Relaxed structures from a DFT study of interstitial O near the interface of SiO2 on the polar faces of 4H-SiC

They can include metastable forms and reference structures, such as a clean host or a free molecule. Learned potentials proposed many of the starting structures, and made any amorphous part.

A periodic cell (C91H8O64Si120), relaxed in HSE06:
283
Lattice="11.0972 0 0 -0.4268 11.089 0 -0.8096 0.6209 25.9901" pbc="T T T"
C 4.055 4.639 0.508
C 3.163 7.631 0.634
C 7.96 1.053 0.741
C 4.93 1.638 0.659
C 0.966 5.306 0.732
C 6.151 6.87 0.711
C 8.27 9.036 0.716
C 10.848 0.118 0.785
C 1.883 2.387 0.772
C 10.009 3.058 0.805
C 7.029 3.897 0.787
C 9.182 6.074 0.812
C 0.179 8.297 0.815
C 5.3 9.824 0.793
C 2.314 10.568 0.772
Si 3.624 2.904 1.242
Si 2.748 5.858 1.177
Si 5.732 5.136 1.299
Si 4.871 8.093 1.339
Si 7.03 10.333 1.281
Si 1.456 0.668 1.394
Si 6.593 2.182 1.36
Si 0.603 3.585 1.396
Si 8.733 4.327 1.399
Si -0.229 6.591 1.444
Si 7.85 7.327 1.357
Si 1.892 8.825 1.352
Si 9.978 9.505 1.391
Si 4.03 11.05 1.373
Si 9.629 1.371 1.511
C 2.748 5.851 3.127
C 6.591 2.159 3.244
C 3.618 2.906 3.167
C 5.724 5.12 3.198
C 7.873 7.327 3.238
C 4.874 8.081 3.221
C 1.903 8.814 3.238
C 7.031 10.322 3.197
C 4.032 11.044 3.249
C 1.467 0.676 3.271
C 9.6 1.395 3.342
C 0.617 3.616 3.271
C 8.733 4.366 3.269
C -0.224 6.58 3.295
C 9.997 9.529 3.269
Si 5.307 3.396 3.845
Si 2.34 4.134 3.824
Si 4.445 6.35 3.824
Si 6.588 8.581 3.837
Si 6.168 0.437 3.866
Si 3.183 1.187 3.863
Si 0.209 1.903 3.927
Si 8.296 2.642 3.893
Si 10.443 4.852 3.894
Si 7.434 5.603 3.855
Si 1.495 7.08 3.853
Si 9.579 7.812 3.892
Si 3.604 9.316 3.87
Si 0.616 10.034 3.886
Si 8.722 10.758 3.905
C 5.312 3.392 5.742
C 2.343 4.136 5.732
C 7.44 5.607 5.744
C 4.451 6.355 5.726
C 1.493 7.084 5.746
C 6.587 8.576 5.734
C 6.168 0.427 5.757
C 3.184 1.183 5.763
C 0.201 1.906 5.798
C 8.296 2.642 5.77
C 10.443 4.859 5.769
C 9.583 7.817 5.771
C 3.606 9.315 5.762
C 0.62 10.039 5.778
C 8.721 10.763 5.782
Si 1.482 0.678 6.406
Si 9.578 1.405 6.384
Si 6.584 2.148 6.374
Si 3.612 2.905 6.385
Si 0.64 3.639 6.378
Si 8.727 4.372 6.367
Si 5.727 5.124 6.355
Si 2.761 5.855 6.379
Si -0.216 6.589 6.368
Si 7.861 7.339 6.359
Si 4.882 8.078 6.37
Si 1.906 8.809 6.39
Si 10.009 9.542 6.399
Si 7.011 10.287 6.397
Si 4.035 11.037 6.395
C 8.733 4.372 8.241
C 5.726 5.129 8.234
C -0.212 6.596 8.241
C 7.859 7.349 8.232
C 1.482 0.681 8.295
C 9.577 1.402 8.254
C 6.582 2.141 8.254
C 3.614 2.902 8.28
C 0.645 3.64 8.253
C 2.757 5.856 8.273
C 4.884 8.077 8.264
C 1.907 8.81 8.279
C 10.011 9.549 8.281
C 7.011 10.292 8.288
C 4.035 11.034 8.293
Si 10.04 3.118 8.841
Si 6.994 3.876 8.821
Si 9.161 6.132 8.813
Si 7.875 0.931 8.91
Si 4.884 1.671 8.934
Si 1.911 2.415 8.92
Si 4.034 4.628 8.908
Si 1.052 5.358 8.904
Si 6.163 6.847 8.884
Si 3.187 7.578 8.914
Si 0.198 8.315 8.898
Si 8.297 9.061 8.902
Si 5.306 9.793 8.928
Si 2.332 10.532 8.923
Si -0.662 11.28 8.907
C 10.052 3.106 10.7
C 6.989 3.873 10.665
C 9.157 6.142 10.655
C 7.879 0.936 10.815
C 1.912 2.426 10.822
C 4.04 4.637 10.808
C 1.047 5.353 10.811
C 6.164 6.848 10.778
C 3.189 7.575 10.817
C 0.194 8.309 10.784
C 8.298 9.065 10.795
C 5.304 9.788 10.839
C 2.33 10.528 10.818
C -0.662 11.291 10.797
C 4.886 1.682 10.859
Si 8.736 4.376 11.075
Si 1.479 0.692 11.408
Si 9.588 1.439 11.447
Si 6.62 2.196 11.426
Si 0.601 3.632 11.45
Si 5.777 5.11 11.376
Si 2.756 5.856 11.449
Si -0.266 6.574 11.378
Si 7.879 7.319 11.379
Si 1.896 8.793 11.428
Si 10.02 9.56 11.394
Si 7.019 10.295 11.439
Si 3.603 2.938 11.481
Si 4.889 8.057 11.474
Si 4.029 11.03 11.471
C 8.752 4.372 12.795
C 1.497 0.699 13.263
C 6.683 2.258 13.338
C 5.837 5.083 13.255
C -0.318 6.53 13.268
C 7.891 7.298 13.272
C 1.836 8.733 13.3
C 10.036 9.579 13.265
C 7.014 10.299 13.326
C 9.583 1.466 13.421
C 3.581 3.03 13.425
C 0.558 3.633 13.401
C 2.761 5.873 13.355
C 4.911 7.98 13.414
C 4.103 11.3 13.361
Si 10.193 4.808 13.828
Si 7.649 5.46 13.778
Si 9.589 7.832 13.829
Si 6.268 0.564 13.94
Si 3.147 1.315 13.943
Si 8.382 2.924 13.851
Si 5.372 3.431 13.937
Si 4.556 6.234 13.926
Si 1.354 7.025 13.901
Si 0.655 10.057 13.887
Si 8.735 10.782 13.925
Si 0.22 1.876 13.994
Si 2.232 4.224 14.028
Si 6.64 8.542 13.966
Si 3.444 8.82 14.205
O 3.852 10.344 14.405
C 8.729 4.431 15.116
H 1.173 7.014 15.352
O 9.538 7.944 15.459
O 0.766 10.231 15.523
O 6.184 0.568 15.55
O 2.926 1.212 15.572
O 5.538 3.577 15.571
O 4.742 6.06 15.559
O 6.987 8.564 15.591
O 8.745 10.51 15.554
O 0.393 1.632 15.655
O 1.971 4.439 15.651
O 3.147 8.375 15.726
Si 8.489 9.001 16.116
Si 1.565 0.579 16.207
H 8.713 4.464 16.201
Si 5.152 4.821 16.528
Si 6.212 0.732 17.137
H 10.39 1.72 17.095
Si 2.349 4.939 17.148
Si 2.959 8.007 17.28
O 7.455 1.718 17.402
O 3.854 4.413 17.401
O 2.312 6.533 17.362
O 4.882 1.455 17.733
O 6.226 5.212 17.663
O 8.764 8.934 17.68
O 5.946 10.334 17.789
O 1.292 11.457 17.801
O 4.441 8.079 17.907
O 10.037 1.523 17.972
O 1.982 8.989 18.111
O 1.453 4.286 18.318
Si 8.629 2.132 18.418
O 8.725 3.759 18.498
Si 5.538 9.006 18.633
O 8.963 6.466 18.726
Si 8.392 7.975 18.921
Si 1.477 10.287 18.938
O 6.779 8.033 18.981
Si 4.575 2.156 19.166
Si 5.875 4.987 19.267
O 3.012 2.482 19.398
O 5.477 3.439 19.459
Si 8.71 5.046 19.481
Si 1.863 3.556 19.712
H 4.83 5.885 19.748
O 0.061 10.073 19.674
O 8.206 1.457 19.822
O 4.921 9.494 20.03
O 7.233 5.194 20.125
O 2.553 10.598 20.132
O 9.034 8.614 20.244
O 5.042 1.077 20.26
O 0.523 2.87 20.302
O 9.812 4.8 20.631
Si 4.091 10.706 20.671
Si 10.084 9.695 20.819
O 2.389 4.603 20.866
Si 8.667 1.151 21.326
Si -0.527 3.555 21.342
O 9.245 10.968 21.358
O 9.5 2.458 21.81
O 1.056 6.676 21.758
O -0.235 8.993 22.053
O 7.332 0.911 22.226
Si 1.643 5.221 22.173
O 4.506 10.651 22.237
O 0.396 4.212 22.521
Si 0.203 7.621 22.756
Si 5.605 11.509 23.078
O 9.978 6.786 23.219
O 2.541 5.478 23.496
O 5.204 1.556 23.841
O 1.156 7.916 24.036
O 8.828 4.468 24.131
O 4.135 3.702 24.247
O 5.071 6.004 24.321
O 3.934 8.197 24.285
O 6.676 8.251 24.304
O 6.151 10.65 24.321
O 2.616 1.595 24.388
O 9.763 2.042 24.359
O 2.372 10.125 24.35
O 8.701 10.39 24.363
O -0.007 11.251 24.356
Si 9.593 5.881 24.492
Si 3.68 5.175 24.611
Si 4.074 2.206 24.765
Si 5.314 7.523 24.835
Si 2.437 8.57 24.774
Si 7.31 9.679 24.855
Si 1.493 11.331 24.922
Si 9.628 11.635 24.916
Si 8.793 3.13 25.074
O -0.097 5.673 25.311
O 7.441 2.152 25.356
O 8.559 6.772 25.372
H 0.99 3.015 25.668
H 6.249 4.504 25.683
H -0.651 8.874 25.711
H 4.458 10.457 25.692

A periodic cell (C91H8O64Si120, charge -1, net moment 1 μB), relaxed in HSE06:
283
Lattice="11.0972 0 0 -0.4268 11.089 0 -0.8096 0.6209 25.9901" pbc="T T T"
C 4.058 4.63 0.506
C 4.932 1.629 0.65
C 3.166 7.621 0.633
C 7.963 1.043 0.735
C 0.968 5.296 0.728
C 6.153 6.859 0.707
C 8.269 9.027 0.705
C 10.85 0.107 0.776
C 1.885 2.376 0.766
C 10.013 3.047 0.798
C 7.031 3.886 0.782
C 9.182 6.063 0.811
C 0.18 8.285 0.809
C 5.304 9.813 0.784
C 2.316 10.556 0.767
Si 3.626 2.893 1.239
Si 2.75 5.848 1.177
Si 5.734 5.124 1.299
Si 4.874 8.083 1.338
Si 7.032 10.323 1.278
Si 1.458 0.657 1.39
Si 6.596 2.171 1.356
Si 0.606 3.574 1.393
Si 8.735 4.315 1.398
Si -0.228 6.58 1.442
Si 7.851 7.317 1.354
Si 1.893 8.814 1.351
Si 9.979 9.494 1.385
Si 4.033 11.039 1.367
Si 9.631 1.36 1.506
C 2.75 5.837 3.123
C 6.594 2.146 3.236
C 3.62 2.893 3.161
C 5.727 5.106 3.193
C 7.875 7.315 3.232
C 4.877 8.068 3.215
C 1.904 8.8 3.233
C 7.033 10.308 3.191
C 4.035 11.031 3.241
C 1.468 0.663 3.263
C 9.601 1.382 3.335
C 0.619 3.603 3.264
C 8.735 4.352 3.264
C -0.222 6.566 3.29
C 9.998 9.516 3.26
Si 5.309 3.381 3.844
Si 2.342 4.12 3.822
Si 4.447 6.337 3.823
Si 6.591 8.567 3.837
Si 6.17 0.423 3.864
Si 3.185 1.173 3.859
Si 0.21 1.889 3.924
Si 8.298 2.627 3.892
Si 10.445 4.839 3.894
Si 7.437 5.59 3.855
Si 1.497 7.066 3.853
Si 9.581 7.799 3.89
Si 3.606 9.302 3.868
Si 0.617 10.02 3.883
Si 8.725 10.744 3.903
C 6.17 0.41 5.749
C 5.313 3.374 5.736
C 2.345 4.118 5.726
C 7.443 5.591 5.738
C 4.453 6.338 5.719
C 1.495 7.067 5.74
C 6.59 8.56 5.729
C 3.185 1.166 5.755
C 0.201 1.89 5.791
C 8.297 2.626 5.765
C 10.445 4.844 5.764
C 9.585 7.802 5.764
C 3.608 9.298 5.754
C 0.62 10.024 5.77
C 8.723 10.748 5.776
Si 1.483 0.662 6.404
Si 9.578 1.389 6.386
Si 6.587 2.131 6.376
Si 3.614 2.886 6.385
Si 0.642 3.622 6.379
Si 8.73 4.357 6.369
Si 5.729 5.106 6.355
Si 2.764 5.837 6.379
Si -0.215 6.574 6.37
Si 7.865 7.323 6.36
Si 4.885 8.061 6.372
Si 1.908 8.793 6.388
Si 10.01 9.525 6.402
Si 7.014 10.271 6.398
Si 4.038 11.019 6.392
C 9.577 1.385 8.249
C 6.585 2.121 8.249
C 0.647 3.621 8.248
C 8.737 4.356 8.236
C 5.727 5.107 8.226
C -0.209 6.579 8.237
C 7.864 7.331 8.225
C 1.481 0.665 8.284
C 3.615 2.88 8.274
C 2.761 5.834 8.266
C 4.888 8.057 8.258
C 1.908 8.793 8.265
C 10.011 9.53 8.277
C 7.014 10.273 8.28
C 4.037 11.015 8.28
Si 10.041 3.1 8.845
Si 6.997 3.857 8.82
Si 9.163 6.116 8.822
Si 7.876 0.908 8.916
Si 4.885 1.647 8.935
Si 1.913 2.395 8.923
Si 4.037 4.603 8.912
Si 1.054 5.34 8.903
Si 6.171 6.824 8.884
Si 3.186 7.559 8.91
Si 0.203 8.299 8.901
Si 8.294 9.04 8.91
Si 5.31 9.777 8.929
Si 2.333 10.515 8.917
Si -0.663 11.262 8.907
C 10.053 3.087 10.699
C 6.994 3.851 10.658
C 9.162 6.127 10.662
C 7.88 0.908 10.818
C 4.887 1.647 10.849
C 1.913 2.404 10.821
C 4.044 4.601 10.811
C 1.052 5.332 10.799
C 6.176 6.817 10.764
C 3.184 7.554 10.796
C 0.201 8.295 10.779
C 8.291 9.042 10.797
C 5.306 9.77 10.825
C 2.329 10.518 10.793
C -0.667 11.273 10.788
Si 8.738 4.359 11.082
Si 1.475 0.666 11.404
Si 6.615 2.161 11.418
Si 0.606 3.615 11.448
Si 5.78 5.086 11.382
Si 2.762 5.834 11.441
Si -0.252 6.56 11.381
Si 7.876 7.301 11.418
Si 4.895 8.025 11.45
Si 1.908 8.792 11.44
Si 10.014 9.538 11.389
Si 9.586 1.419 11.452
Si 3.61 2.894 11.496
Si 7.01 10.269 11.465
Si 4.024 10.996 11.479
C 8.765 4.365 12.802
C 10.02 9.559 13.243
C 1.469 0.672 13.256
C 6.695 2.39 13.279
C 5.828 5.066 13.26
C 2.77 5.829 13.335
C -0.268 6.531 13.261
C 7.891 7.28 13.312
C 4.9 7.948 13.312
C 1.904 8.785 13.303
C 7.034 10.264 13.339
C 9.583 1.448 13.425
C 0.565 3.617 13.395
C 3.961 10.986 13.35
C 3.584 2.912 13.458
Si 10.217 4.814 13.823
Si 7.653 5.453 13.784
Si 9.609 7.807 13.82
Si 3.156 1.134 13.941
Si 8.401 2.911 13.868
Si 4.535 6.263 13.882
Si 1.431 7.071 13.885
Si 0.634 10.021 13.872
Si 8.726 10.762 13.923
Si 0.225 1.865 13.982
Si 5.342 3.412 13.972
Si 2.243 4.183 14.026
Si 6.555 8.536 14.112
Si 3.667 9.165 14.155
Si 5.57 10.994 14.251
C 8.754 4.421 15.118
O 5.206 9.591 15.053
H 1.239 7.025 15.328
O 6.136 0.944 15.492
O 4.739 6.155 15.531
O 9.73 7.951 15.45
O 0.63 10.226 15.517
O 2.958 1.001 15.579
O 0.437 1.67 15.648
O 5.506 3.654 15.595
O 8.763 10.49 15.552
O 1.996 4.454 15.65
O 7.206 8.373 15.665
O 3.001 8.76 15.652
Si 8.647 8.96 16.118
Si 1.525 0.535 16.2
H 8.743 4.459 16.203
Si 5.15 4.93 16.513
Si 6.21 0.935 17.103
H 10.401 1.814 17.072
Si 2.368 5.086 17.099
Si 2.968 8.2 17.149
O 2.383 6.688 17.203
O 7.452 1.908 17.405
O 3.86 4.551 17.415
O 6.233 5.3 17.654
O 8.948 8.975 17.688
O 6.004 10.521 17.684
O 4.878 1.599 17.757
O 4.468 8.262 17.754
O 1.233 11.476 17.805
O 10.039 1.627 17.948
O 1.992 9.036 18.143
O 1.457 4.51 18.309
Si 8.643 2.236 18.425
Si 5.567 9.175 18.486
O 8.75 3.853 18.581
O 8.954 6.555 18.769
Si 8.413 8.079 18.908
O 6.804 8.203 18.866
Si 1.463 10.327 18.949
Si 4.526 2.295 19.176
O 2.948 2.598 19.337
Si 5.841 5.117 19.25
O 5.403 3.587 19.503
Si 8.679 5.154 19.536
Si 1.835 3.705 19.666
H 4.817 6.059 19.695
O 0.062 10.101 19.716
O 8.226 1.501 19.808
O 4.942 9.67 19.884
O 7.186 5.309 20.137
O 2.54 10.675 20.137
O 0.471 3.04 20.234
O 4.963 1.226 20.297
O 8.983 8.706 20.276
Si 4.091 10.806 20.62
O 9.748 4.928 20.724
Si 10.07 9.749 20.847
O 2.396 4.681 20.867
Si 8.68 1.216 21.319
Si -0.55 3.659 21.338
O 9.268 11.044 21.39
O 9.502 2.532 21.796
O 1.053 6.728 21.772
O -0.272 9.025 22.087
O 7.343 0.973 22.219
Si 1.648 5.274 22.179
O 4.547 10.672 22.176
O 0.405 4.26 22.523
Si 0.182 7.653 22.771
Si 5.619 11.528 23.051
O 9.967 6.798 23.228
O 2.546 5.516 23.504
O 5.2 1.55 23.835
O 8.835 4.458 24.125
O 1.135 7.936 24.055
O 4.11 3.696 24.232
O 9.764 2.028 24.346
O 5.079 5.99 24.322
O 3.929 8.178 24.281
O 6.671 8.246 24.298
O 2.389 10.121 24.349
O 6.162 10.648 24.282
O 2.613 1.586 24.382
O 8.706 10.377 24.357
O -0.003 11.237 24.352
Si 9.592 5.875 24.49
Si 3.681 5.174 24.611
Si 4.07 2.2 24.757
Si 5.314 7.512 24.833
Si 2.437 8.565 24.777
Si 7.307 9.675 24.843
Si 1.497 11.32 24.918
Si 9.632 11.622 24.908
Si 8.798 3.118 25.067
O 7.444 2.143 25.348
O -0.097 5.668 25.307
O 8.55 6.756 25.369
H 0.992 3.005 25.662
H 6.253 4.494 25.679
H -0.648 8.861 25.706
H 4.466 10.447 25.682

A periodic cell (C91H8O64Si120, charge -1, net moment 1 μB), relaxed in HSE06:
283
Lattice="11.0972 0 0 -0.4268 11.089 0 -0.8096 0.6209 25.9901" pbc="T T T"
C 4.063 4.629 0.506
C 3.171 7.62 0.631
C 7.968 1.041 0.734
C 4.936 1.629 0.652
C 0.974 5.294 0.728
C 6.158 6.857 0.706
C 8.275 9.025 0.708
C 10.855 0.105 0.777
C 1.89 2.375 0.766
C 10.018 3.046 0.798
C 7.036 3.884 0.781
C 9.187 6.061 0.811
C 0.186 8.283 0.809
C 5.309 9.812 0.785
C 2.321 10.555 0.767
Si 3.631 2.892 1.24
Si 2.756 5.846 1.176
Si 5.74 5.123 1.298
Si 4.879 8.081 1.337
Si 7.038 10.321 1.278
Si 1.464 0.656 1.39
Si 6.601 2.169 1.355
Si 0.612 3.573 1.393
Si 8.741 4.313 1.397
Si -0.222 6.578 1.442
Si 7.857 7.315 1.354
Si 1.898 8.813 1.351
Si 9.985 9.492 1.385
Si 4.038 11.037 1.368
Si 9.637 1.358 1.506
C 2.757 5.837 3.122
C 6.6 2.144 3.235
C 3.626 2.892 3.161
C 5.733 5.105 3.193
C 7.881 7.313 3.232
C 4.883 8.067 3.215
C 1.911 8.799 3.232
C 7.04 10.307 3.191
C 4.041 11.03 3.241
C 1.475 0.661 3.263
C 9.608 1.38 3.334
C 0.625 3.602 3.264
C 8.741 4.351 3.263
C -0.215 6.565 3.289
C 10.004 9.514 3.261
Si 5.316 3.381 3.843
Si 2.348 4.12 3.822
Si 4.454 6.336 3.823
Si 6.597 8.566 3.836
Si 6.177 0.422 3.864
Si 3.191 1.173 3.859
Si 0.216 1.888 3.924
Si 8.304 2.626 3.89
Si 10.452 4.838 3.892
Si 7.443 5.589 3.854
Si 1.504 7.066 3.851
Si 9.587 7.797 3.89
Si 3.613 9.301 3.867
Si 0.624 10.019 3.883
Si 8.731 10.743 3.902
C 6.177 0.41 5.748
C 5.321 3.374 5.735
C 2.352 4.12 5.724
C 7.45 5.59 5.738
C 4.462 6.338 5.719
C 1.504 7.067 5.738
C 6.597 8.56 5.729
C 3.192 1.167 5.754
C 0.208 1.89 5.79
C 8.305 2.624 5.762
C 10.452 4.843 5.762
C 9.593 7.801 5.764
C 3.615 9.298 5.753
C 0.628 10.022 5.77
C 8.731 10.746 5.776
Si 1.49 0.662 6.402
Si 9.586 1.388 6.384
Si 6.594 2.131 6.375
Si 3.621 2.888 6.382
Si 0.649 3.622 6.376
Si 8.737 4.354 6.365
Si 5.737 5.106 6.354
Si 2.772 5.838 6.379
Si -0.205 6.573 6.366
Si 7.873 7.323 6.359
Si 4.892 8.062 6.371
Si 1.916 8.792 6.388
Si 10.018 9.524 6.401
Si 7.022 10.271 6.397
Si 4.045 11.019 6.391
C 9.584 1.383 8.248
C 6.593 2.121 8.247
C 0.656 3.622 8.245
C 8.743 4.351 8.232
C 5.736 5.108 8.226
C -0.196 6.578 8.232
C 7.874 7.329 8.226
C 1.488 0.664 8.282
C 3.622 2.883 8.269
C 2.771 5.837 8.266
C 4.896 8.06 8.258
C 1.918 8.792 8.267
C 10.019 9.528 8.278
C 7.022 10.274 8.28
C 4.044 11.016 8.278
Si 10.051 3.098 8.84
Si 7.003 3.856 8.822
Si 9.178 6.108 8.808
Si 7.882 0.909 8.918
Si 4.891 1.651 8.93
Si 1.921 2.395 8.918
Si 4.046 4.605 8.911
Si 1.067 5.339 8.902
Si 6.176 6.826 8.881
Si 3.197 7.562 8.917
Si 0.213 8.296 8.902
Si 8.302 9.042 8.908
Si 5.317 9.78 8.93
Si 2.341 10.516 8.915
Si -0.655 11.26 8.905
C 9.186 6.109 10.645
C 10.065 3.082 10.693
C 6.998 3.85 10.661
C 7.884 0.91 10.82
C 4.89 1.656 10.835
C 1.92 2.404 10.815
C 4.054 4.607 10.808
C 1.07 5.331 10.797
C 6.182 6.824 10.764
C 3.203 7.563 10.807
C 0.212 8.291 10.783
C 8.297 9.042 10.8
C 5.312 9.781 10.826
C 2.333 10.521 10.79
C -0.661 11.267 10.786
Si 8.746 4.348 11.075
Si 1.48 0.668 11.401
Si 9.593 1.413 11.448
Si 6.612 2.168 11.429
Si 0.617 3.614 11.444
Si 5.789 5.092 11.38
Si 2.779 5.841 11.445
Si -0.234 6.552 11.38
Si 7.896 7.287 11.367
Si 1.921 8.799 11.447
Si 10.024 9.532 11.388
Si 3.615 2.899 11.489
Si 4.914 8.047 11.467
Si 7.012 10.269 11.473
Si 4.021 11.011 11.477
C 8.769 4.302 12.795
C 8.087 7.099 13.211
C 10.024 9.552 13.246
C 1.47 0.678 13.252
C 6.625 2.202 13.321
C 5.835 5.076 13.258
C 2.802 5.846 13.338
C -0.234 6.506 13.262
C 4.92 7.996 13.339
C 1.916 8.809 13.31
C 3.995 11.04 13.348
C 9.592 1.433 13.418
C 3.586 2.931 13.447
C 0.577 3.614 13.389
C 7.007 10.323 13.359
Si 8.36 2.85 13.845
Si 10.215 4.778 13.82
Si 7.656 5.38 13.791
Si 9.673 7.8 13.829
Si 3.157 1.154 13.931
Si 5.36 3.414 13.939
Si 4.569 6.293 13.9
Si 1.467 7.082 13.892
Si 0.639 10.034 13.873
Si 8.729 10.757 13.92
Si 6.123 0.481 13.989
Si 0.228 1.867 13.98
Si 2.256 4.196 14.021
Si 3.675 9.26 14.216
Si 6.243 8.899 14.332
C 8.739 4.364 15.111
O 5.078 9.653 15.181
H 1.244 7.015 15.329
O 4.759 6.163 15.545
O 9.731 7.929 15.459
O 7.218 8.357 15.549
O 0.613 10.242 15.515
O 8.763 10.477 15.549
O 6.137 0.923 15.552
O 2.95 1.013 15.569
O 0.433 1.681 15.647
O 5.513 3.655 15.569
O 1.996 4.46 15.644
O 2.925 8.756 15.665
Si 8.641 8.948 16.094
Si 1.523 0.547 16.2
H 8.717 4.402 16.197
Si 5.156 4.916 16.506
Si 6.2 0.897 17.136
H 10.386 1.815 17.072
Si 2.369 5.077 17.099
O 2.374 6.677 17.218
Si 2.94 8.199 17.162
O 3.862 4.537 17.403
O 7.421 1.897 17.457
O 6.237 5.274 17.654
O 8.88 8.942 17.669
O 6.027 10.493 17.738
O 4.855 1.545 17.787
O 4.444 8.263 17.762
O 1.236 11.475 17.804
O 10.022 1.607 17.943
O 1.967 9.024 18.171
O 1.46 4.49 18.305
Si 8.636 2.222 18.441
Si 5.543 9.155 18.518
O 8.759 3.84 18.591
O 8.941 6.544 18.785
Si 8.381 8.062 18.915
O 6.77 8.164 18.894
Si 1.451 10.331 18.957
Si 4.515 2.268 19.192
Si 5.835 5.091 19.248
O 2.939 2.58 19.35
O 5.394 3.563 19.5
Si 8.672 5.139 19.547
Si 1.83 3.693 19.668
H 4.81 6.034 19.687
O 0.041 10.119 19.712
O 8.238 1.492 19.83
O 4.91 9.645 19.914
O 7.175 5.283 20.141
O 0.462 3.037 20.238
O 2.521 10.676 20.153
O 4.952 1.215 20.33
O 8.966 8.717 20.262
Si 4.072 10.794 20.645
O 9.739 4.921 20.739
Si 10.059 9.748 20.846
O 2.394 4.673 20.866
Si 8.681 1.21 21.34
Si -0.553 3.654 21.348
O 9.265 11.036 21.417
O 9.504 2.526 21.815
O 1.056 6.721 21.769
O -0.275 9.012 22.073
O 7.34 0.966 22.233
Si 1.651 5.268 22.178
O 4.538 10.66 22.198
O 0.408 4.256 22.528
Si 0.185 7.647 22.766
Si 5.616 11.521 23.061
O 9.972 6.794 23.227
O 2.551 5.514 23.502
O 5.202 1.547 23.843
O 1.139 7.938 24.049
O 8.841 4.456 24.126
O 4.113 3.695 24.232
O 5.084 5.988 24.322
O 3.934 8.175 24.281
O 6.677 8.243 24.298
O 6.163 10.645 24.294
O 2.613 1.586 24.384
O 9.773 2.026 24.351
O 2.395 10.12 24.35
O 8.709 10.375 24.359
O 0.002 11.23 24.353
Si 9.598 5.872 24.49
Si 3.685 5.173 24.61
Si 4.071 2.2 24.76
Si 5.319 7.511 24.832
Si 2.442 8.564 24.774
Si 7.312 9.672 24.846
Si 1.501 11.318 24.919
Si 9.637 11.619 24.91
Si 8.804 3.116 25.068
O 7.451 2.141 25.348
O -0.091 5.667 25.306
O 8.556 6.755 25.369
H 0.998 3.003 25.663
H 6.259 4.493 25.678
H -0.643 8.86 25.706
H 4.471 10.446 25.683
